crystal  space group  system  method  remark  result
Mg3BN3  No. 123  at 5 GPa  DFT-LDA  -  bulk modulus 149 GPa
Mg2SnGeP4  I-4  -  r2SCAN+rVV10  -  calculated smallest direct gap 1.828 eV
Rb2NaCdF6  No. 225  -  HSE  doubtful: the average over energy may be far from the value at the Fermi level itself, and can even change the other way  density of states within about 0.2 eV of the Fermi level 0.796 states/eV per atom
SrBi2ZrO6  R3  -  TM  doubtful  hole mass (harmonic mean over directions) 2.936 m_e